DFT results

Li₂Ca₂Si₂O₇ in P6₁22
functional: DFT (r2SCAN)
gravimetric heat capacity at constant volume (298 K): 0.849 J/g·K

CaLaAuTe₃ in Cmcm
functional: r2SCAN+rVV10
gravimetric heat capacity at constant volume (298 K): 0.193 J/g·K

Ba₂NF in R3̄m
functional: DFT (r2SCAN)
gravimetric heat capacity at constant volume (298 K): 0.308 J/g·K

K2PdAs2 in Cmcm
functional: r2SCAN+rVV10
gravimetric heat capacity at constant volume (298 K): 0.359 J/g·K

CuZnPtO4 in Imma
functional: DFT (r2SCAN)
gravimetric heat capacity at constant volume (298 K): 0.341 J/g·K

ZnInON in Pca2₁
functional: DFT (r2SCAN)
gravimetric heat capacity at constant volume (298 K): 0.377 J/g·K

MnSiF₆ in R3̄
functional: r2SCAN+U
gravimetric heat capacity at constant volume (298 K): 0.767 J/g·K

CsGdSiS₄ in P2₁2₁2₁
functional: r2SCAN+rVV10
gravimetric heat capacity at constant volume (298 K): 0.346 J/g·K

Te₄O₉ in R3̄
functional: r2SCAN+rVV10
gravimetric heat capacity at constant volume (298 K): 0.377 J/g·K

LaInS₃ in P2₁/m
functional: r2SCAN+rVV10
gravimetric heat capacity at constant volume (298 K): 0.331 J/g·K

FrSbBrF₃ in P1̄
functional: DFT (r2SCAN)
gravimetric heat capacity at constant volume (298 K): 0.283 J/g·K

MgFeF₆ in P1̄
functional: r2SCAN+U
gravimetric heat capacity at constant volume (298 K): 0.840 J/g·K